{"compound": "loss of one Cl atom from adsorbed Al(CH₃)Cl₂ to the Ru(0001) surface, leaving Al(CH₃)Cl* and Cl*", "method": "harmonic transition-state theory on optB88-vdW//rev-vdW-DF2", "remark": "the same calculation in rev-vdW-DF2 missed its lab check on barriers; a bond is so stretched that an adsorbate may be little more than its pieces; the path may not begin at the reactant's pose; no saddle, as the path falls straight to the products", "log10 of the forward rate constant in s⁻¹ (200 °C)": 11.6, "log10 of the forward rate constant in s⁻¹ (300 °C)": 11.7, "log10 of the forward rate constant in s⁻¹ (400 °C)": 11.8}
{"compound": "reaction Mo(CH3C(CH2)(CH3)N)((CH3)3CN)Cl2* → Mo((CH3)3CN)Cl2* + CH3C(CH2)(CH3)N* on Mo(110)", "method": "harmonic transition-state theory on optB88-vdW//rev-vdW-DF2", "remark": "the same calculation in rev-vdW-DF2 missed its lab check on barriers; the barrier may be far too high, as the path may not begin at the reactant's lowest pose; further bonds break past the saddle", "log10 of the forward rate constant in s⁻¹ (200 °C)": 6.5, "log10 of the forward rate constant in s⁻¹ (300 °C)": 7.6, "log10 of the forward rate constant in s⁻¹ (400 °C)": 8.4}